Calculated properties

| Formula | Symmetry | System | Theory | Result |
|---|---|---|---|---|
| (100)-oriented Ta2Co surface | I4/mcm | 6.1 Å thick film | r2SCAN meta-GGA | work function 3.50 eV |
| AgIn8 | I4/mmm | - | DFT-LDA | density of states within about 0.2 eV of the Fermi level 0.456 states/eV per atom |